Relaxed structures from a DFT study of these cases:
- a (100) superlattice of anatase TiO2 and GeO2; 2 and 1 cation planes in turn, stress-free
- rutile GeO2; stress-free

They can include metastable forms, forms that only their symmetry keeps from distorting, and reference structures, such as a clean host or a free molecule. Many lattices were held, and may come from another functional. Learned potentials proposed many of the starting structures, and made any amorphous part.

A crystal, started in the anatase structure (GeTi2O6), relaxed in PBEsol with the lattice free:
{"group": "Imma", "cell": {"a": 3.774, "b": 11.185, "c": 9.464}, "sites": [["Ge", "4e", 0, 0.25, 0.8718], ["O", "4e", 0, 0.25, 0.0686], ["O", "4e", 0, 0.25, 0.6721], ["O", "8h", 0, 0.0824, 0.9127], ["O", "8h", 0, 0.0888, 0.3323], ["Ti", "8h", 0, 0.0821, 0.1269]]}

A crystal, started in the anatase structure (GeTi2O6), relaxed in r2SCAN+rVV10 with the lattice free:
{"group": "Imma", "cell": {"a": 3.77, "b": 11.183, "c": 9.419}, "sites": [["Ge", "4e", 0, 0.25, 0.1287], ["O", "4e", 0, 0.25, 0.3287], ["O", "4e", 0, 0.25, 0.9313], ["O", "8h", 0, 0.0829, 0.0887], ["O", "8h", 0, 0.089, 0.667], ["Ti", "8h", 0, 0.0824, 0.8738]]}

A crystal, started in the anatase structure (GeTi2O6), relaxed in LDA with the lattice free:
{"group": "Imma", "cell": {"a": 3.742, "b": 11.093, "c": 9.39}, "sites": [["Ge", "4e", 0, 0.25, 0.8719], ["O", "4e", 0, 0.25, 0.0692], ["O", "4e", 0, 0.25, 0.6717], ["O", "8h", 0, 0.0827, 0.9126], ["O", "8h", 0, 0.0888, 0.3326], ["Ti", "8h", 0, 0.0823, 0.1268]]}
